## TaNb₆Pd in I4/mmm, neutral Pd_Ta, 32-atom cell
DFT (r2SCAN) results
density of states within about 0.4 eV of the Fermi level: 0.894 states/eV per atom

## gamma-Nb₄N₃ in I4/mmm, Re_Nb (5-fold site), 1 in 20
DFT (r2SCAN) results
density of states within about 0.4 eV of the Fermi level: 0.358 states/eV per atom

## Y5Ga3Ge in Cm
optB88-vdW results
density of states within about 0.4 eV of the Fermi level: 0.745 states/eV per atom

## TaNb2MoS8 in Pmm2, neutral Mo-on-Nb antisite (site 2 of 2), 24-atom cell
r2SCAN+D3(BJ) results
density of states within about 0.4 eV of the Fermi level: 0.511 states/eV per atom

## Ni3Sn-type Ti₃In, Na_Ti, 16.7% Na
r2SCAN+rVV10 results
density of states within about 0.4 eV of the Fermi level: 1.222 states/eV per atom

## GdFe₂B₂ in I4/mmm, neutral V_Fe, 25-atom cell
DFT (PBEsol) results
density of states within about 0.4 eV of the Fermi level: 0.798 states/eV per atom
spin polarisation near the Fermi level: -18.44 %
net spin moment of the cell: 37.92 μB
largest spin moment on one atom: 6.985 μB

## La₄Au₃Pb in Pmm2
hybrid DFT (HSE06) results
density of states within about 0.4 eV of the Fermi level: 0.767 states/eV per atom

## SnSi₅C₂Ge₄ in P3m1
vdW-DF3-opt1 results
density of states within about 0.4 eV of the Fermi level: 0.095 states/eV per atom

## Ba2CaReO6 in I4/m, V substituting for Re, 1 in 4
DFT (PBEsol) results
density of states within about 0.4 eV of the Fermi level: 0.338 states/eV per atom

## TiAgAl₂ in P4/mmm, neutral Ti_Al, 32-atom cell
DFT (r2SCAN) results
density of states within about 0.4 eV of the Fermi level: 0.519 states/eV per atom

## NbCoAl₅ in P4/mmm, neutral Nb_Co, 28-atom cell
r2SCAN+rVV10 results
density of states within about 0.4 eV of the Fermi level: 0.482 states/eV per atom

## ZrP in R3m
SG4 results
density of states within about 0.4 eV of the Fermi level: 0.284 states/eV per atom